Computed values

Q: What does HSE06 hybrid DFT give for interstitial O near the interface of SiO2 on 4H-SiC(1-100) (5.5 Å into the 4H-SiC from interface 2, bonded to 1 C + 1 Si at charge 0, bonded to 4 Si at charge -2) (remark: one site in one model; its depth differs with its charge)?
A: The net spin magnetic moment in charge state -2 is 0.00 μB, the d_min of the O atom (bond to Si, q = -2) is 1.771 angstrom and the q_IAO(O), charge state -2 is -0.90 e.

Task: estimate the HSE06 hybrid DFT result for an O vacancy near the interface of HfO2/SiO2 on Si(001) (model 2) (1.6 Å into amorphous SiO2 from interface 3 (second SiO2/HfO2 interface), site bonded to 1 Hf and 2 Si) (remark: one site in one model).
Answer: net spin magnetic moment in charge state 0 0.00 μB and shortest Si-Si distance across the vacancy in charge state 0 2.37 angstrom